rhombohedral Ca2PdPt3 in R-3m, #166
functional: PET-OMat-S (machine-learned potential)
ΔH_f: -0.90 eV per atom

rhombohedral In4AlAs4Sb in R3m, #160
functional: HSE06
ΔH_f: -0.36 eV per atom

orthorhombic Rb2SbF5 in Cmcm, #63
functional: BEEF-vdW
remark: doubtful: it includes the strain energy of another functional's geometry
ΔH_f: -2.76 eV per atom

cubic TaNiCo4 in F-43m, #216
functional: TM
ΔH_f: -0.07 eV per atom

NaAsSe2 in R-3m
functional: PBEsol
ΔH_f: -0.52 eV per atom

orthorhombic WRh2 in Immm, #71
functional: PET-OMat-S (machine-learned potential)
ΔH_f: -0.19 eV per atom

hexagonal ZrV2C in P6_3/mmc, #194
functional: PBEsol
ΔH_f: -0.28 eV per atom

rhombohedral AlB4P5 in R3m, #160
functional: TM
ΔH_f: -0.25 eV per atom

monoclinic Sr4SeSBr4 in C2/m, #12
functional: r²SCAN+rVV10
ΔH_f: -2.52 eV per atom

hexagonal Li2Ba2PAs in P-6m2, #187
functional: MACE-MPA-0 (machine-learned potential)
ΔH_f: -0.94 eV per atom

Ca3Ta2O8 in R-3m
functional: r2SCAN
ΔH_f: -3.18 eV per atom

rhombohedral Pb7S5Se2 in R-3m, #166
functional: PBEsol
ΔH_f: -0.56 eV per atom

SnPbBe2SeTe3 in Pm
functional: SevenNet-l3i5 (machine-learned potential)
ΔH_f: -0.30 eV per atom

orthorhombic PtPd3 in Cmmm, #65
functional: MS0
ΔH_f: -0.03 eV per atom

hexagonal HfZrVN3 in P-6m2, #187
functional: PET-MAD-S 1.6 (machine-learned potential)
ΔH_f: -1.62 eV per atom

hexagonal Ca2ZnTe3 in P6_322, #182
functional: PBEsol
ΔH_f: -1.04 eV per atom